{"formula": "Sr₂BiScO₆", "sg": "P2₁/c, No. 14", "xc": "r2SCAN", "maximum polar-mode LO frequency ωLO [cm-1]": 677}
{"formula": "SrMo2O5(SeO3)2", "sg": "P-1", "xc": "r2SCAN and r2SCAN+rVV10", "maximum polar-mode LO frequency ωLO [cm-1]": 991}
{"formula": "Ba₇Ti₂Ta₄O₂₁", "sg": "R-3m, No. 166", "xc": "r2SCAN", "maximum polar-mode LO frequency ωLO [cm-1]": 867}
{"formula": "tin niobate", "sg": "R3m, No. 160", "xc": "r2SCAN", "maximum polar-mode LO frequency ωLO [cm-1]": 936}
{"formula": "In₆WO₁₂", "sg": "R-3, No. 148", "xc": "r2SCAN", "maximum polar-mode LO frequency ωLO [cm-1]": 698}
{"formula": "Cs2NaMnF6", "sg": "C2/m", "xc": "r2SCAN+U and HSE06", "maximum polar-mode LO frequency ωLO [cm-1]": 592}
{"formula": "YGaO₃", "sg": "C2/c, No. 15", "xc": "r2SCAN", "maximum polar-mode LO frequency ωLO [cm-1]": 753}
{"formula": "Sr2ZnSbAs", "sg": "Cmc21", "xc": "r2SCAN and r2SCAN+rVV10", "maximum polar-mode LO frequency ωLO [cm-1]": 199}
{"formula": "AgPdRhO4", "sg": "Imma", "xc": "r2SCAN", "maximum polar-mode LO frequency ωLO [cm-1]": 609}
{"formula": "laurionite-type barium hydroxide iodide", "xc": "r2SCAN and r2SCAN+rVV10", "maximum polar-mode LO frequency ωLO [cm-1]": 3762}
{"formula": "copper(II) hexafluoroarsenate", "sg": "P-1, No. 2", "xc": "r2SCAN+rVV10 and HSE06", "maximum polar-mode LO frequency ωLO [cm-1]": 792}
{"formula": "BaTa2O6", "sg": "P-31m", "xc": "r2SCAN", "maximum polar-mode LO frequency ωLO [cm-1]": 702}
{"formula": "CaNiVO(PO₄)₂", "sg": "Pnma, No. 62", "xc": "r2SCAN+U and HSE06", "maximum polar-mode LO frequency ωLO [cm-1]": 1251}
{"formula": "SrBi₂O₄", "sg": "I4₁, No. 80", "xc": "r2SCAN", "maximum polar-mode LO frequency ωLO [cm-1]": 567}
{"formula": "BaSnV₂O₈", "sg": "P-3, No. 147", "xc": "r2SCAN", "maximum polar-mode LO frequency ωLO [cm-1]": 980}
{"formula": "BaCu₂HfS₄", "sg": "I222, No. 23", "xc": "r2SCAN", "maximum polar-mode LO frequency ωLO [cm-1]": 374}
{"formula": "Li₃LaBi₂", "sg": "P-3m1, No. 164", "xc": "r2SCAN", "maximum polar-mode LO frequency ωLO [cm-1]": 349}
{"formula": "beta-lanthanum disulfide", "xc": "r2SCAN", "maximum polar-mode LO frequency ωLO [cm-1]": 447}
{"formula": "Ga₄SnSb₂Te", "sg": "I-42m, No. 121", "xc": "r2SCAN and r2SCAN+rVV10", "maximum polar-mode LO frequency ωLO [cm-1]": 244}
{"formula": "Ga2AlTe3", "sg": "C2/m", "xc": "r2SCAN and r2SCAN+rVV10", "maximum polar-mode LO frequency ωLO [cm-1]": 382}
{"formula": "Sr2InNbO6", "sg": "P21/c", "xc": "r2SCAN", "maximum polar-mode LO frequency ωLO [cm-1]": 731}
{"formula": "orthorhombic strontium digermanide", "xc": "r2SCAN", "maximum polar-mode LO frequency ωLO [cm-1]": 289}
{"formula": "BiScCr₂O₆", "sg": "R3, No. 146", "xc": "r2SCAN+U and HSE06", "maximum polar-mode LO frequency ωLO [cm-1]": 707}
{"formula": "2H-YCuO₂", "xc": "r2SCAN", "maximum polar-mode LO frequency ωLO [cm-1]": 726}